Computed values

According to HSE06+D3, Ca2Al2Se5 (P-3m1, No. 164) has a V/N of 26.0 Å³/atom.